Simulation summary

compound & symmetry & theory & calculated band gap [eV] \\
\hline
ordered PbSe₀.₂₅S₀.₇₅ & Pm3̄m & GW (G0W0@PBE) & 0.5 \\
Ta₃ZrTi₂N₆ & P4/mmm & r2SCAN+SOC & 0.0 \\